{"formula": "MnBeAs", "sg": "P4/nmm", "xc": "r2SCAN+rVV10", "cell volume per atom [Å³ per atom]": 13.9}